First-principles data

rev-vdW-DF2 predicts that the reaction Ti(C6H6)2* → Ti(C6H6)* + C6H6* on Si-terminated C54-TiSi2(111) precovered with 7.7 CH3 per nm² (1.82 nm² cell) (remark: this method missed its lab check on clean surfaces' barriers; the surface itself rearranges) has a forward barrier E_a,fwd, referenced to the adsorbed reactant of 1.95 eV and a transition-state energy relative to the gas-phase reactant of 1.42 eV.
r2SCAN+rVV10 on r2SCAN geometries gives an extra Ir atom in amorphous Nb2O5 (charge +1, mean over cells) (remark: not checked against measurements; a learned potential made the glass) a barrier to diffuse 10 Å from its lowest-energy site of 2.33 eV.
HSE06 gives C replacing O in ferroelectric orthorhombic hafnium oxide (O site type: 4 × Hf at mean 2.18 Å, spin polarization 1 μB at q = +5 and 0 μB at q = +4) (remark: it has rearranged away from the named sites; one charge is never the lowest (negative U); an unsure charge correction; a lower structure may be missing; such energies were too low in their lab check) an E_em for electron capture at q = +5 (vertical, if radiative) of 2.79 eV, a vertical optical transition energy for electron ionization at q = +4 of 6.02 eV, an E_em for hole capture at q = +4 (vertical, if radiative) of 0.07 eV and an E_opt (vertical), hole photoionization to the valence band from charge +5 of 3.29 eV.
HSE06 gives a complex of F replacing O and La replacing Hf in HZO [Pc, #7] (ordered phase of the alloy, minimum-energy defect configuration at each q) (remark: the supercell may bias an open shell's anisotropy; not checked against measurements) a ΔE_form at ε_vol = -1.5% (hydrostatic), q = -1, E_F at VBM of 336 meV, a ΔE_form at ε_vol = +1.5% (hydrostatic), q = -1, E_F at VBM of -319 meV, a strain-induced shift in formation energy under +2% in-plane biaxial strain on (001), q = -1, E_F = E_VBM of -512 meV and a ΔE_f (q = -1, E_F = E_VBM) at -1% strain under uniaxial stress along [100] of 43 meV.
harmonic transition-state theory on optB88-vdW//rev-vdW-DF2 gives the reaction RuH2(PF3)4* → RuH(PF3)4* + H* on Ru/Si-terminated CsCl-type RuSi(110) (remark: the same calculation in rev-vdW-DF2 missed its lab check on barriers) a log₁₀ of the surface reaction probability per collision from the gas phase at 300 °C of -0.3.
harmonic transition-state theory on rev-vdW-DF2 predicts that the elementary step IrF6* → IrF5* + F* on Si-covered Ir(211) with 3.7 preadsorbed Si atoms per nm² (A = 1.09 nm²) (remark: this method missed its lab check on clean surfaces' barriers; may be too fast, as any rise to the separated fragments isn't counted; further bonds break past the saddle) has a log₁₀ of the surface reaction probability per collision from the gas phase at 300 °C of 0.0.
HSE06 predicts that a complex of Ge replacing Al and Zr replacing Al in aluminum nitride (charge -1, spin 1/2, about Cs symmetry, nucleus: Zr with 4 N at 2.01 to 2.28 Å and 1 Ge at 2.60 Å, part of the defect and with the most spin) (remark: hardly checked against measurements for such a metal; much of the isotropic part may be the PAW potential's error; the isotropic part is numerically unsure by about 3 MHz; the orbital term is left out, and may be large; the isotropic part lacks core polarization) has an isotropic hyperfine parameter a for zirconium-91 of 56.1 MHz.
HSE06 on r2SCAN geometries predicts that a Zn atom (bonded to 4 O; 3.68 Å from the defect) (the higher in coupling of 2 such) at interstitial H (charge +1; as a hydroxyl; nearest metals Zn at 2.4 Å, Zn at 2.5 Å, Zn at 2.5 Å, Zn at 2.7 Å and In at 3.2 Å) in amorphous phase of In-Ga-Zn-O with 1:1:4 cation stoichiometry (remark: such values missed their lab check; a learned potential made the glass) has a C_Q (e²qQ/h) of ⁶⁷Zn of 15.1 MHz.
PBEsol predicts that a single Hf adatom on bare GaN(10-10) (remark: the same calculation in r2SCAN+rVV10 missed its lab check on barriers; the adatom is metastable, as it's lower once it enters or rearranges the surface; it may sink or react before it hops) has a lowest hopping diffusion barrier of 1.803 eV.
HSE06 on r2SCAN geometries predicts that an O atom (neighbours Ga at 1.86 Å (which has 3 O), In at 2.13 Å (6 O), In at 2.17 Å (6 O); 2.97 Å from the defect) at an O vacancy holding one H (charge 0; as H on metal; the missing O was bonded to 2 In and 1 Ga; nearest metals Ga at 2.0 Å, In at 2.0 Å, In at 2.1 Å, In at 3.7 Å and Ga at 3.7 Å) in amorphous oxide of In and Ga in the atomic ratio 1:1 (remark: not checked against measurements; a learned potential made the glass; it may ionize in a larger cell; this form is never the stable one in HSE06) has an oxygen-17 isotropic hyperfine coupling (HFC) of -74.6 MHz, a smallest-magnitude ¹⁷O A-tensor principal component of -66.6 MHz, an oxygen-17 principal hyperfine parameter A of intermediate magnitude of -67.1 MHz and a ¹⁷O hyperfine coupling A_zz (largest-magnitude principal value) of -90.1 MHz.
one-shot HSE06 on r2SCAN+rVV10 orbitals and geometries gives an unsupported (11-20) slab of corundum-type α-Ga2O3 (space group R-3c) containing 4 cation layers (Miller indices referred to a 5.0 × 5.0 × 13.4 Å cell, clean surface) (remark: not checked against measurements; the k-mesh can miss a band edge) an average bulk-based EA of the two surfaces of 4.56 eV.
r2SCAN+rVV10//rev-vdW-DF2 gives the elementary step BH3* ⟶ BH2* + H* on a Rh(111) surface precovered with hexafluoroacetylacetonate at 1.3 nm⁻² (1.57 nm² cell, hfac: hexafluoroacetylacetonate) (remark: the same calculation in rev-vdW-DF2 missed its lab check on clean surfaces' barriers; any barrier to entering the layer is left out; the slab's lower magnetic state isn't used) a transition-state energy relative to the gas-phase reactant of -2.91 eV.
r2SCAN+rVV10 gives a 2-atom Zn cluster on Si(100)-(2×1), with one H on each dimer atom (lowest flat-lying form) a minimum Zn-Zn interatomic distance in the cluster of 2.69 angstrom, a closest contact with a surface H atom of 2.80 angstrom, an overall charge state of the cluster from Bader charge analysis of 0.21 e, a sum of the Hirshfeld spin moments of the cluster atoms of 0.0 μ_B and a binding energy of the cluster to the surface, relative to the free cluster in the same frozen geometry (positive if bound) of 0.72 eV.
binary-encounter-Bethe (BEB) theory on G0W0 levels//ωB97X-D3(BJ) predicts that gaseous GaH3(CO) (name: carbonyltrihydridogallium) (remark: this method missed its lab check) has a peak electron-impact total ionization cross section (TICS) of 7.25 Å².
LDA predicts that polar orthorhombic (Pca21) Hf0.5Zr0.5O2 with La on 12.5% of the cation sites and Mo on 6.25% of the cation sites (stress-free, one quasi-random Hf13Zr13La4Mo2O64 cell) has a ⟨ε^S⟩, static relative permittivity of 29.7, a static k value along the long a-axis at fixed strain of 22.2, a b-axis static k value at fixed strain of 33.6 and a static relative permittivity ε_r along the polar c-axis at constant strain of 33.3.
r2SCAN+rVV10 predicts that the band of the antisymmetric C-H stretch of CH3 bonded to Si (6 modes per cell) at the reacting site after the step O-H* + SiMe3(NMe2) → O-SiMe3* + HNMe2 on hydroxylated bixbyite Y2O3(111), with 3.1 bridging OH per nm² (1.9 nm² cell) (remark: such values missed their lab check in r2SCAN+rVV10; the product may have lower forms) has a position of the band's lowest-lying mode in the harmonic approximation of 3025 cm^-1, an ω_harm (highest mode of the band) of 3088 cm^-1, a harmonic frequency ω seen with the IR field perpendicular to the surface plane of 3070 cm^-1 and a harmonic frequency ω as probed by a surface-parallel IR field of 3064 cm^-1.